{"compound": "NaPb2AlF8", "space_group": "P-1", "method": "r2SCAN meta-GGA", "heat of formation [eV atom⁻¹]": -3.03}
{"compound": "Ga6 Ni5", "space_group": "No. 71", "method": "r2SCAN meta-GGA", "Re εr at 633 nm wavelength": -0.52, "ε″(633 nm)": 13}
{"compound": "Ag1 O6 V1 W1", "space_group": "No. 163", "method": "r2SCAN meta-GGA", "electric field gradient (EFG) Vzz at silver nuclei [×10²¹ V/m²]": 0.87, "asymmetry parameter of the electric field gradient at Ag": 0.00, "electric field gradient (EFG) Vzz at vanadium nuclei [×10²¹ V/m²]": -0.67, "asymmetry parameter of the electric field gradient at V": 0.00, "V quadrupolar coupling constant CQ (absolute value) [MHz]": 0.846, "position of the highest-frequency peak in the vanadium NQR spectrum [MHz]": 0.181}
{"compound": "Cr1 Ga3 Mg2", "space_group": "No. 63", "method": "r2SCAN meta-GGA", "net magnetic moment μ [Bohr magnetons per atom]": 0.00}
{"compound": "Na2TlCu2Cl6", "space_group": "P-1", "method": "r²SCAN+rVV10", "total DOS at the Fermi energy calculated with SOC [per eV per atom]": 0.46}
{"compound": "Zr6RuTe2", "space_group": "P-62m", "method": "r2SCAN meta-GGA", "unscreened plasma frequency [eV]": 3.49, "rms Fermi velocity ⟨v_F²⟩^(1/2) [×10⁵ m/s]": 3.90, "product of electrical resistivity ρ and carrier mean free path λ [×10⁻¹⁶ Ω m²]": 16.6, "smallest principal plasma frequency [eV]": 2.10, "maximum plasma energy ħω_p [eV]": 5.25, "ρλ product along the best axis [×10⁻¹⁶ Ω m²]": 7.55}
{"compound": "As2 K2 Li1 Lu1", "space_group": "No. 72", "method": "r²SCAN+rVV10", "average Bader volume of K [Å^3]": 24.1, "average Bader volume of Li [Å^3]": 4.2, "average Bader volume of Lu [Å^3]": 17.3, "average Bader volume of As [Å^3]": 49.7}
{"compound": "Ba5V2O4S8", "space_group": "Cmce", "method": "r²SCAN+SOC", "valence-band spin splitting Δv [meV]": 0.00, "coefficient α of the SOC-induced valence-band spin splitting [eV Å]": 0.00, "spin splitting ΔCB [meV]": 0.00, "CB spin-splitting coefficient α [eV Å]": 0.00}
{"compound": "Mg3 Mn1 N3", "space_group": "No. 194", "method": "HSE06 hybrid DFT", "theoretical bandgap energy [eV]": 1.66}
{"compound": "Ge1 N2 Si1 Ti4", "space_group": "No. 187", "method": "r2SCAN meta-GGA", "unscreened plasma frequency [eV]": 5.03, "rms Fermi velocity ⟨v_F²⟩^(1/2) [×10⁵ m/s]": 5.47, "product of electrical resistivity ρ and carrier mean free path λ [×10⁻¹⁶ Ω m²]": 11.5, "smallest principal plasma frequency [eV]": 3.05, "maximum plasma energy ħω_p [eV]": 5.77, "ρλ product along the best axis [×10⁻¹⁶ Ω m²]": 8.96}
{"compound": "Co2 Fe1 O6 Sn1", "space_group": "No. 146", "method": "r²SCAN+U", "net magnetic moment μ [Bohr magnetons per atom]": 0.20}
{"compound": "In1 Sc3 Zn1", "space_group": "No. 63", "method": "r2SCAN meta-GGA", "In quadrupolar coupling constant CQ (absolute value) [MHz]": 20.6, "position of the highest-frequency peak in the indium NQR spectrum [MHz]": 3.42}